First-principles data

ordered Hg0.125Zn0.875S0.75Te0.25 (space group P3m1, No. 156); Stillinger-Weber (force field) (remark: without LO-TO splitting); highest zone-center phonon 446 cm⁻¹